DFT results

r2SCAN predicts that EuOs2Si2 [No. 139] has a largest atom-resolved magnetic moment of 6.69 Bohr magnetons, a magnetic polarization J of 0.94 T, an abs(P(E_F)) of 39 % and an energy change from FM to the most stable non-FM ordering of 24 meV per magnetic atom.